Computed values

Crystal; Space group; System; Functional; Result; expt.
Zn2InAsSe2; P3m1; -; r²SCAN+rVV10; mean atomic volume 24.5 Å^3/atom; -
LaSiAsPH; Pca21; temperature: 300; r²SCAN; "lattice thermal conductivity along the most conductive direction at 300 K (BTE, r2SCAN) 10.11 W/mK; mean κ_lat at 300 K with no phonon–isotope scattering (r2SCAN phonon BTE) 7.28 W/mK; τ_4ph⁻¹/τ_tot⁻¹ for heat-carrying modes (r2SCAN-BTE, T = 300 K) 6.7 %; cutoff MFP giving half of the total lattice thermal conductivity at 300 K by the BTE with the r2SCAN meta-GGA 38.7 nm; lattice thermal conductivity along the a axis at 300 K from the Boltzmann transport equation with r2SCAN 7.12 W/mK; κL along b at 300 K (r2SCAN, phonon BTE) 4.38 W/mK"; -
LiGe2Br5; Imm2; -; DD-RSH-CAM with spin-orbit coupling; calculated Eg 3.32 eV; -
BaO; P4/nmm; -; r²SCAN; "volumetric mass density 6.21 g/cm³; formation energy ΔEcp relative to the most competing phases 110 meV/atom; crystal binding energy relative to isolated atoms 5.09 eV per atom"; BaO (Fm-3m): density 5.992 g/cm³, cohesive energy 983 kJ/mol (298.15 K, enthalpy of atomisation at 298 K)